Calculated properties

compound  symmetry  system  functional  remark  site energy (0.4 Å from the fault's middle towards the cation face, in hexagonal stacking) [eV]  site energy (2.8 Å from the fault's middle towards the anion face, in hexagonal stacking) [eV]  site energy (3.6 Å from the fault's middle towards the cation face, in cubic stacking) [eV]  site energy (5.9 Å from the fault's middle towards the anion face, in cubic stacking) [eV]  site energy (9.9 Å from the fault's middle towards the cation face, in cubic stacking) [eV]
GaP  F-43m  Ga-site Y at the (111) ISF, charge q = 0, vs. the same site in the bulk crystal  r2SCAN (VASP)  not checked against measurements  -0.198  -0.064  -0.137  0.007  -0.002